DFT results

DFT-PBEsol gives hexagonal lanthanum sesquioxide a G_VRH of 43.65 GPa, a Young's modulus E in the Hill approximation of 117.2 GPa, a c11 of 215.9 GPa, a c12 of 130.7 GPa, a c13 of 86.37 GPa and a c33 of 133.3 GPa.
optPBE-vdW predicts that a film, in (11-20) orientation, of NiSnBi intermetallic (~8 Å thick, indexed on the ordered crystal's axes) has a WF of 4.5 eV.
DFT-PBEsol gives Mn_Mo (site 2 of 2) in Mo2Ru3Co3 intermetallic (space group #187) (1 in every 6 substituted) an energy of substitution of 0.5 eV.
r²SCAN+SOC predicts that N_i⁰ in calcium yttrium sulfide (Ca5Y3S8) (space group #166) (32-atom supercell, referenced to the pure elements) (remark: doubtful) has a formation energy E_f of 0.5 eV.